[DFT (r2SCAN)] rock-salt lutetium monosulfide (Fm-3m, no. 225): F_vib including zero-point energy at 50 K = 34 meV atom⁻¹, F_vib including zero-point energy at 100 K = 29 meV atom⁻¹, F_vib including zero-point energy at 200 K = 9 meV atom⁻¹, F_vib including zero-point energy at 298 K = -22 meV atom⁻¹, F_vib including zero-point energy at 600 K = -158 meV atom⁻¹, F_vib including zero-point energy at 1000 K = -397 meV atom⁻¹
[DFT (r2SCAN)] strontium metasilicate (SrSiO3) (P-1, no. 2): F_vib including zero-point energy at 50 K = 81 meV atom⁻¹, F_vib including zero-point energy at 100 K = 79 meV atom⁻¹, F_vib including zero-point energy at 200 K = 70 meV atom⁻¹, F_vib including zero-point energy at 298 K = 54 meV atom⁻¹, F_vib including zero-point energy at 600 K = -28 meV atom⁻¹, F_vib including zero-point energy at 1000 K = -190 meV atom⁻¹
[r2SCAN+rVV10] Ba4SiP4 (P-43n): F_vib including zero-point energy at 50 K = 30 meV atom⁻¹, F_vib including zero-point energy at 100 K = 25 meV atom⁻¹, F_vib including zero-point energy at 200 K = 2 meV atom⁻¹, F_vib including zero-point energy at 298 K = -31 meV atom⁻¹, F_vib including zero-point energy at 600 K = -174 meV atom⁻¹, F_vib including zero-point energy at 1000 K = -424 meV atom⁻¹
[DFT (r2SCAN)] V2GaC (P6_3/mmc, no. 194): F_vib including zero-point energy at 50 K = 64 meV atom⁻¹, F_vib including zero-point energy at 100 K = 62 meV atom⁻¹, F_vib including zero-point energy at 200 K = 53 meV atom⁻¹, F_vib including zero-point energy at 298 K = 36 meV atom⁻¹, F_vib including zero-point energy at 600 K = -52 meV atom⁻¹, F_vib including zero-point energy at 1000 K = -225 meV atom⁻¹